Computed values

Formula	Case	Method	Remark	Result
amorphous indium gallium oxide with an atomic In:Ga ratio of 1:5	O atom (bonded to 3 Ga; 3.37 Å from the defect) at an O vacancy (charge +2; the missing O was bonded to 3 Ga; nearest metals Ga at 2.0 Å, Ga at 2.1 Å, Ga at 2.5 Å, In at 3.0 Å and Ga at 3.3 Å)	r2SCAN meta-GGA	such values missed their lab check; a learned potential made the glass	¹⁷O quadrupolar coupling constant C_Q 4.63 MHz; quadrupolar asymmetry parameter η_Q 0.69
substitutional point defect Sb_N in an unsupported h-BN monolayer	-	HSE06 hybrid DFT	such sites, shapes and spins missed their lab check	spin magnetic moment per supercell, charge state +1 1 μ_B; shortest Sb–B interatomic distance at charge +1 2.24 Å; Q_B(Sb) at q = +1 0.28 e; spin magnetic moment per supercell, charge state 0 0.0 μ_B; shortest Sb–B interatomic distance at charge 0 2.21 Å; Q_B(Sb) at q = 0 0.18 e
SiO2(101) (α-cristobalite) with a surface hydroxyl density of 4.9 nm⁻² in the form of single silanols	etch step (*CH2)(*O)2SiF + CH3F(g) → (*O)2SiF2 + *CH2(CH3) (CH3F breaking the Si-C back bond; CH2 in place of one of the site's O neighbours), 1.63 nm^2 surface supercell	ωB97M-V//r2SCAN+rVV10	not checked against measurements	initial-state adsorption energy E_ads (negative values indicate binding) -0.34 eV
amorphous InGaZnO4 (a-InGaZnO4)	O atom (neighbours Ga at 1.87 Å (which has 4 O), Ga at 1.92 Å (3 O), In at 2.32 Å (6 O); 2.63 Å from the defect) at interstitial H (charge -1; as H on metal; nearest metals Ga at 1.6 Å, Zn at 2.0 Å, Ga at 2.8 Å, In at 3.0 Å and Ga at 3.3 Å)	LAK ΔSCF on r2SCAN geometries	not checked against measurements; a learned potential made the glass; usually not the lowest form at this charge; includes a lasting rearrangement of the glass; without the cell's charged background, about 0.2 eV higher per unit of positive charge	O 1s XPS binding energy shift vs. the mean over O atoms in the defect-free film 0.72 eV